Ba4NiRe2O12 [R-3m] by r²SCAN+U -> effective density of states in the valence band at room temperature 5.6e+20 per cm³, separation of the two highest valence bands in the VBM spin channel 0.00 eV, separation of the valence-band edges of the two spin channels 0.02 eV
rhombohedral Hf2Zr2C3O [R-3m] by r2SCAN meta-GGA -> N(E_F) with SOC 0.30 per eV per atom, spin-orbit-corrected cohesive energy E_coh 7.63 eV/atom